Computed values

With DFT (PBEsol), we obtain for CrB-type ScGa a density of states within about 0.2 eV of the Fermi level of 0.862 states/eV per atom and a mean Fermi velocity of 3.119 10⁵ m/s.
Calculations on Nb6VPt(100) [I4/mmm, tetragonal] (4.6-Å-thick slab) with r2SCAN+SOC (remark: doubtful) yield a density of states within about 0.2 eV of the Fermi level of 1.234 states/eV per atom.
Calculations on V2FePt3(010) [Cmmm, orthorhombic] (17.0-Å-thick slab) with r2SCAN+rVV10 (remark: not the ground state; doubtful) yield a density of states within about 0.2 eV of the Fermi level of 0.763 states/eV per atom, a spin polarisation near the Fermi level of 7.24 % and a largest spin moment on one atom of 3.115 μB.
Calculations on Hf2Mn3Ge(10-10) [P6_3/mmc, hexagonal] (4.3-Å-thick slab) with DFT (r2SCAN) (remark: doubtful: the cell isn't fully relaxed) yield a density of states within about 0.2 eV of the Fermi level of 0.874 states/eV per atom, a spin polarisation near the Fermi level of -21.56 % and a largest spin moment on one atom of 4.066 μB.
Calculations on the (010) surface of CrIrNi [P21/m] (8.3 Å film) with hybrid DFT (HSE06) yield a density of states within about 0.2 eV of the Fermi level of 0.578 states/eV per atom.
Calculations on AuAg6Zn2(110) [C2/m, monoclinic] (11.4-Å-thick slab) with HISS yield a density of states within about 0.2 eV of the Fermi level of 0.191 states/eV per atom.
Calculations on YScPd2Ga2 [P-3m1, trigonal] with MS1 yield a density of states within about 0.2 eV of the Fermi level of 0.546 states/eV per atom.
With DFT (r2SCAN), we obtain for Ti3GaN(100) [P4/mbm, tetragonal] (8.5-Å-thick slab) a density of states within about 0.2 eV of the Fermi level of 0.984 states/eV per atom.
With hybrid DFT (HSE06), we obtain for ZrCoGa2 [Cmcm, orthorhombic] a density of states within about 0.2 eV of the Fermi level of 0.369 states/eV per atom.
With DFT (PBEsol), we obtain for HfCoSi(100) [P4/nmm, tetragonal] (9.2-Å-thick slab) a density of states within about 0.2 eV of the Fermi level of 0.701 states/eV per atom.
With DFT (r2SCAN), we obtain for RuRh3(111) [Pm-3m, cubic] (8.7-Å-thick slab) (remark: doubtful) a density of states within about 0.2 eV of the Fermi level of 1.327 states/eV per atom.
Calculations on the (110) surface of Pd2In [C2/m] (11.1 Å film) with BEEF-vdW yield a density of states within about 0.2 eV of the Fermi level of 0.384 states/eV per atom.
Calculations on MnSbTe(001) [P2_1/c, monoclinic] (8.9-Å-thick slab) with BEEF-vdW (remark: doubtful) yield a density of states within about 0.2 eV of the Fermi level of 0.446 states/eV per atom, a spin polarisation near the Fermi level of 8.70 % and a largest spin moment on one atom of 3.243 μB.
Calculations on Fe2Pt5Ni3 [P4/mmm, tetragonal] with hybrid DFT (HSE06) yield a density of states within about 0.2 eV of the Fermi level of 0.384 states/eV per atom, a spin polarisation near the Fermi level of -44.71 % and a largest spin moment on one atom of 3.499 μB.
Calculations on AgCu4Al3(11-20) [P3m1, trigonal] (4.1-Å-thick slab) with HISS yield a density of states within about 0.2 eV of the Fermi level of 0.334 states/eV per atom.
Calculations on ScMo5(010) [Cmmm, orthorhombic] (9.6-Å-thick slab) with HISS yield a density of states within about 0.2 eV of the Fermi level of 0.929 states/eV per atom.
With optB86b-vdW, we obtain for a (10-10) film of Ca2Ag (around 7 angstroms thick, outermost calcium swapped out for strontium) a density of states within about 0.2 eV of the Fermi level of 0.900 states/eV per atom.
Calculations on ScPd2Sn(10-10) [P6_3/mmc, hexagonal] (7.7-Å-thick slab) with hybrid DFT (HSE06) yield a density of states within about 0.2 eV of the Fermi level of 0.578 states/eV per atom.
With r2SCAN+SOC, we obtain for BaAu3Si(100) [I4mm, tetragonal] (9.3-Å-thick slab) a density of states within about 0.2 eV of the Fermi level of 0.485 states/eV per atom.
With N12, we obtain for HfZrAsP [R3m, rhombohedral] a density of states within about 0.2 eV of the Fermi level of 0.137 states/eV per atom.
Calculations on Ru2Ni(001) [Cmcm, orthorhombic] (4.2-Å-thick slab) with DFT (PBEsol) yield a density of states within about 0.2 eV of the Fermi level of 1.433 states/eV per atom.
Calculations on V2MoAu(001) [P4/nmm, tetragonal] (12.3-Å-thick slab) with DFT (r2SCAN) yield a density of states within about 0.2 eV of the Fermi level of 0.830 states/eV per atom.
With DFT (PBEsol), we obtain for Sc2TiZn3 [P4/mmm, tetragonal] a density of states within about 0.2 eV of the Fermi level of 0.968 states/eV per atom.
With r2SCAN+SOC, we obtain for the (100) surface of ZrVAg [P4/nmm] (10.7 Å film) a density of states within about 0.2 eV of the Fermi level of 1.010 states/eV per atom.